Simulation summary

Formula  Symmetry  System  Functional  Remark  Defect formation energy [eV]
ZrVSi2O7  C2  neutral native Zr interstitial (Zr_{i}), pure-element reservoirs, 33-atom supercell  SCAN+rVV10  doubtful: it includes the strain energy of another functional's geometry  4.01
Co2NiAgAl4  Cmmm  neutral Al-on-Ni antisite (AlNi), pure-element reservoirs, 32-atom supercell  LDA  doubtful: it includes the strain energy of another functional's geometry  1.62